{"compound": "orthorhombic CNCl (cyanogen chloride)", "space_group": "Pmmn, orthorhombic", "system": "element: Cl", "method": "r²SCAN+D4", "V_zz(Cl) [10²¹ V/m²]": 40.79, "field-gradient asymmetry (V_xx − V_yy)/V_zz at the Cl nucleus": 0.01, "C_Q(³⁵Cl) [MHz]": 80.58, "NQR frequency ν(³⁵Cl) [MHz]": 40.29}